First-principles data

With transition-state theory on rev-vdW-DF2//r²SCAN+rVV10, we obtain for HfI4 adsorbed on a full inhibitor layer of acetic acid (bound by AcOH → C2H3O2* + ½ H2; 7.6 per nm²), less one molecule per cell, on Ru (0001), bare (supercell area 1.57 nm², p_gas = 10 Pa) (remark: not checked against measurements; with estimated vibrations) a lg θeq for molecular adsorption at 250 °C, with no reactions considered of -11.0.